DFT results

DFT-PBEsol predicts that a stack of monoclinic ZrO2(010) between TiN(001) electrodes (remark: one small model of the interface) has a Bader electrons gained by the electrode per unit interface area of -0.88 per nm².